yavapaiite-type BaGe(PO$_4$)$_2$ (C2/m) by HSE -> net moment 0.00 μB per atom